Computed values

When an O atom (bonded to 1 In and 2 Ga; 3.70 Å from the defect) at an O vacancy holding two H (charge 0; as two H on metals; the missing O was bonded to 1 In and 2 Ga; nearest metals Ga at 2.0 Å, In at 2.0 Å, Ga at 2.4 Å, Ga at 3.0 Å and Ga at 3.2 Å) in amorphous ternary oxide containing indium and gallium in a mole ratio of 1 to 5 is calculated with r2SCAN (remark: such values missed their lab check; a learned potential made the glass), the C_Q(¹⁷O) is 5.21 MHz and the quadrupole asymmetry parameter η is 0.74.
We ran r2SCAN on an O atom (bonded to 1 Ga and 3 Zn at 1.93 to 2.02 Å) in amorphous ternary oxide containing gallium and zinc in a mole ratio of 2 to 1 (undefected host, quenched structure no. 3) (remark: such values missed their lab check; a learned potential made the glass) and found that its C_Q(¹⁷O) is -2.67 MHz and its quadrupole asymmetry parameter η is 0.80.
When an O atom (bonded to 3 In; 2.80 Å from the defect) at interstitial H (charge -1; as H on metal; nearest metals Zn at 1.8 Å, In at 2.0 Å, In at 3.3 Å, In at 3.3 Å and In at 3.4 Å) in amorphous ternary oxide containing indium and zinc in a mole ratio of 5 to 1 is calculated with r2SCAN (remark: such values missed their lab check; a learned potential made the glass; usually not the lowest form at this charge; the sign means little, as η is near 1), the C_Q(¹⁷O) is 4.45 MHz and the quadrupole asymmetry parameter η is 0.97.
When an O atom (bonded to 2 In and 2 Ga; 3.58 Å from the defect) at an O vacancy holding two H (charge +2; as one H on metal and a hydroxyl; the missing O was bonded to 4 In; nearest metals In at 2.1 Å, In at 2.2 Å, In at 2.5 Å, In at 2.6 Å and Ga at 3.6 Å) in amorphous ternary oxide containing indium and gallium in a mole ratio of 2 to 1 is calculated with LAK on r2SCAN geometries (remark: such values missed their lab check; a learned potential made the glass), the C_Q(¹⁷O) is -2.94 MHz.
When an O atom (bonded to 2 In and 1 Ga at 1.87 to 2.12 Å) in amorphous ternary oxide containing indium and gallium in a mole ratio of 1 to 1 (undefected host, quenched structure no. 5) is calculated with HSE06 on r2SCAN geometries (remark: such values missed their lab check; a learned potential made the glass), the C_Q(¹⁷O) is 6.31 MHz.